Calculated properties

At the PBEsol level, GeSi<sub>4</sub>C<sub>5</sub> (P3m1, trigonal) (at the lattice parameters of SnSi<sub>4</sub>C<sub>5</sub>) shows a mean NN distance of 1.938 angstrom and a ⟨d<sub>NN</sub>⟩ (Ge site, 4-fold coordination) of 1.989 angstrom.
According to LDA, MnP-type PtGe (strained +4.5% in shear between [001] and [010]) has a mean NN distance of 2.476 angstrom, a d<sub>min</sub>(Ge–first shell) of 2.476 angstrom and a longest Ge–X distance (X = first-shell neighbor) of 2.656 angstrom.